rev-vdW-DF2//r2SCAN+rVV10 gives the reaction Al* + 3 Hhfac(g) → Al vacancy holding 3 H + Al(hfac)3(g) at a top Al atom (originally bonded to 3 O) on amorphous Al2O3 with an unpassivated surface (1.11 nm² supercell) (remark: r2SCAN+rVV10 missed its lab check on which materials etch; one patch of a glass that a learned potential made) an overall ΔE per removed atom of -3.82 eV.